Simulation summary

- monoclinic lutetium palladium platinum phosphide (Lu2PdPtP2) in Cm, #8: r²SCAN+SOC density of states within about 0.4 eV of the Fermi energy 0.339 states/eV per atom
- Ba3InO5 in I4/mcm: HSE06 density of states within about 0.4 eV of the Fermi energy 0.828 states/eV per atom
- tetragonal Zr3ScAu4 intermetallic in I4mm, #107: revTPSS density of states within about 0.4 eV of the Fermi energy 0.692 states/eV per atom
- orthorhombic ordered Hf0.5Ti0.5Se2 in Pmn2_1, #31, using the HfTiS4 cell parameters: GAM density of states within about 0.4 eV of the Fermi energy 0.354 states/eV per atom
- monoclinic ordered Al0.75In0.25P0.25As0.75 in Cm, #8: r2SCAN density of states within about 0.4 eV of the Fermi energy 0.357 states/eV per atom, highest Gamma-point phonon wavenumber of the calculated cell 281.9 cm⁻¹, enthalpy of mixing ΔH_mix from the C2/m end members In4PAs3 and Al4PAs3 21.02 meV atom⁻¹
- orthorhombic WRuIrRh intermetallic in F222, #22: OFR2 density of states within about 0.4 eV of the Fermi energy 0.787 states/eV per atom
- Ti4STe7 in P3m1, on the lattice of Mo4STe7: r²SCAN+rVV10 density of states within about 0.4 eV of the Fermi energy 0.624 states/eV per atom
- tetragonal CuAuIn4 intermetallic in P4/mmm, #123: rMS-RPBEl density of states within about 0.4 eV of the Fermi energy 0.309 states/eV per atom